Calculated properties

(201)-oriented AuW2Ti surface (P42/mmc, No. 131)
functional: DFT-r2SCAN
work function: 4.39 eV

Cu7YCa7KF32 (P2, No. 3)
functional: r²SCAN+U
formation energy from the elements: -3.17 eV atom⁻¹

Cr4C3 (C2/m, No. 12)
functional: DFT-PBEsol
shear modulus: 135 GPa
modulus of elasticity in tension: 339 GPa

SrB5C2N2H3 (P1, No. 1), point defect Be(B)
functional: the study of a defect (r²SCAN, against HSE06's band edges)
dopant formation energy at mid-gap: 0.90 eV

HgRhSiO4(OH) (Pnma)
functional: DFT-PBEsol
bulk elastic modulus: 145 GPa

(11-1)-oriented ordered Hf0.75Zr0.25O2 surface (P1, No. 1)
functional: DFT-r2SCAN
surface formation energy: 1.25 J m⁻²

(100)-oriented Cu2BiSbS4 surface (Pmn21, No. 31)
functional: r²SCAN+rVV10
surface formation energy: 0.51 J m⁻²

(100)-oriented PbSi2O5 surface (Pnma, No. 62)
functional: DFT-r2SCAN
ionization energy: 6.02 eV